According to GGA-PBEsol, the (001) surface of Ti4Pd4Zn (I4/mmm) (3.8 Å film) has a work function φ of 4.00 eV.